DFT results

When interstitial germanium close to the interface of a HfO2/SiO2 bilayer on (001)-oriented Si0.75Ge0.25 biaxially strained to the Si lattice constant (7.0 Å into the Si0.75Ge0.25 from interface 4, the lower (001) face of Si0.75Ge0.25 against SiO2, bonded to 2 Ge + 4 Si at charge +2, bonded to 3 Si at charge -2, Fermi level at the VBM of Si0.75Ge0.25, against Ge) is calculated with HISS (remark: one site in one model; not converged with the cell's size; not checked against measurements), the formation energy (charge -2) is 6.90 eV.

When a freestanding SnO2 thin film with (001) surfaces and 2 cation layers derived from the orthorhombic α-PbO2-type structure (Pbcn) (indexed with a = 4.7 Å, b = 5.7 Å, c = 5.2 Å, no adsorbates) is calculated with one-shot HSE06 on r²SCAN+rVV10 orbitals and geometries (remark: not checked against measurements; the film left that phase as it relaxed, and what it became depends on the search; the k-mesh can miss a band edge), the ionisation energy (mean of both faces) is 8.50 eV, the electron affinity (mean of both faces) is 6.01 eV and the calculated band gap (counting any surface states) is 2.5 eV.

We ran PBE0-D3(BJ) on r²SCAN+rVV10 geometries on the reaction Al-O + H2 → Al-H + H-O of one molecule with one Al-O bond in amorphous Zr2Al2O7 (at one 1.83 Å bond picked as typical, with the attacked Al bonded to 5 O, and the leaving O to 2 Al and 1 Zr at angles of 105° and 152° to the bond) (remark: barely checked against measurements; a learned potential made the glass; other bonds change too; probably about 0.2 eV too low, to judge by coupled cluster on molecules; the search is unsure in glasses with a metal) and found that its transition-state energy (relative to the free gas and the empty glass) is 2.04 eV and its activation barrier (from the molecule's lowest state beside the bond) is 1.52 eV.

When the Se_Si–O_i center in c-Si (minimum-energy configuration at every charge state) is calculated with HSE06, the change in formation energy at a hydrostatic volume change of -1.5% (charge +2, Fermi level at the valence band top) is 157 meV, the change in formation energy at a hydrostatic volume change of +1.5% (charge +2, Fermi level at the valence band top) is -154 meV, the change in formation energy at -2% biaxial strain in the (001) plane in the most favourable orientation (charge +2, Fermi level at the valence band top) is 435 meV, the change in formation energy at +2% biaxial strain in the (001) plane in the most favourable orientation (charge +2, Fermi level at the valence band top) is 61 meV, the change in formation energy at -1% strain under uniaxial stress along [110] in the most favourable orientation (charge +2, Fermi level at the valence band top) is 156 meV and the change in formation energy at +1% strain under uniaxial stress along [110] in the most favourable orientation (charge +2, Fermi level at the valence band top) is -36 meV.